formula & case & functional & remark & result \\
\hline
conversion of Al(OH)2(NHAl(OH)2(H2O))(H2O) into Al(OH)2(NH2)(H2O) and Al(OH)3(H2O) by reaction with H2O in water & undissociated species, c = 1 mol/L, pure H2O as implicit solvent only & ωB97M-V/SMD//B3LYP-D4 & checked against only a few measurements & ΔG at 25 °C -35.7 kJ mol⁻¹; reaction electronic energy -10.9 kJ mol⁻¹ \\
process Si(OH)2(OSiH3)(CH2CH3) + HF → SiF(OH)2(CH2CH3) + SiH3(OH) in the aqueous phase & undissociated species, c = 1 mol/L, pure H2O as implicit solvent only & PBE0-D3(BJ)/SMD//B3LYP-D4 & checked against only a few measurements; the continuum hydrates HF too weakly & ΔG at 25 °C -30.0 kJ mol⁻¹ \\
process Br2 + GaCl2(AsH2)(H2O) → AsH2Br + GaBrCl2(H2O) in the aqueous phase & undissociated species, c = 1 mol/L, pure H2O as implicit solvent only & ωB97M-V/C-PCM//B3LYP-D4 & checked against only a few measurements & ΔG at 25 °C -194.5 kJ mol⁻¹ \\
process HF + SiHF2(GeH3) → SiHF3 + GeH4 in the aqueous phase & undissociated species, c = 1 mol/L, pure H2O as implicit solvent only & PBE0-D3(BJ)/SMD//B3LYP-D4 & checked against only a few measurements; the continuum hydrates HF too weakly & ΔG at 25 °C -122.1 kJ mol⁻¹ \\
process H2O2 + GeHF2(SiH3) → H2O + GeF2(OH)(SiH3) in the aqueous phase & undissociated species, c = 1 mol/L, pure H2O as implicit solvent only & ωB97M-V/C-PCM//B3LYP-D4 & checked against only a few measurements & ΔG at 25 °C -379.2 kJ mol⁻¹ \\
process HOCl + SiH(SiH3)3 → HCl + Si(OH)(SiH3)3 in the aqueous phase & undissociated species, c = 1 mol/L, pure H2O as implicit solvent only & DLPNO-CCSD(T)/CBS//B3LYP-D4 plus ωB97M-V/SMD solvation & checked against only a few measurements & ΔG at 25 °C -311.2 kJ mol⁻¹ \\
process H2O2 + In(OH)2(PH2)(H2O) → H2O + In(OH)2(OPH2)(H2O) in the aqueous phase & undissociated species, c = 1 mol/L, pure H2O as implicit solvent only & ωB97M-V/C-PCM//B3LYP-D4 & checked against only a few measurements & ΔG at 25 °C -290.0 kJ mol⁻¹ \\
conversion of Y(OH)2(OY(OH)2(H2O))(H2O) into YCl(OH)2(H2O) and Y(OH)3(H2O) by reaction with HCl in water & undissociated species, c = 1 mol/L, pure H2O as implicit solvent only & r2SCAN-D4/SMD//B3LYP-D4 & checked against only a few measurements & ΔG at 25 °C -39.5 kJ mol⁻¹ \\